Calculated properties

α-Al2O3 (R-3c), Ge on Al's site next to La on Al's site; hybrid DFT (HSE06) (remark: shallow levels aren't counted); max. stable charge state 3 e
monoclinic hafnia, C incorporated on the O sublattice adjacent to Mg incorporated on the Hf sublattice; hybrid DFT (HSE06) (remark: the host may rearrange around C_O–Mg_Hf(+4); C_O–Mg_Hf(+4) may not be converged; shallow levels aren't counted); max. stable charge state 4 e
β-Ga2O3 (C2/m), Be on Ga's site next to C on O's site; hybrid DFT (HSE06) (remark: Be_Ga–C_O(+5) has rearranged away from the named sites; Be_Ga–C_O(+5) may not be converged; shallow levels aren't counted); max. stable charge state 5 e
germanium, substitutional S dopant adjacent to interstitial O; hybrid DFT (HSE06) (remark: shallow levels aren't counted); max. stable charge state 2 e; lowest charge at which the defect is stable 0 e